Computed values

When a B-on-N antisite in c-BN (total magnetization (μB): 1 for q = +1, 2 for q = 0) is calculated with DD-r2SCAN (remark: the spin is unsure; other motions may carry the capture; such barriers missed their lab check, and real ones can be far lower), the Marcus capture barrier (hole capture at charge 0) is 0.07 eV.
We ran HSE06 on a N-on-O substitution next to a Zn vacancy defect in InGaZnO₄ (P2/m, monoclinic) (ordered-cation model, O site with local environment Ga×2, Zn×2, mean 1.99 Å, N↑ − N↓ equivalent to 2 μB at q = +1 and 1 μB at q = 0) (remark: one charge is never the lowest (negative U); from an extrapolated curve; such barriers missed their lab check, and real ones can be far lower) and found that its Marcus capture barrier (electron capture at charge +1) is 0.09 eV and its Marcus capture barrier (hole capture at charge 0) is 0.16 eV.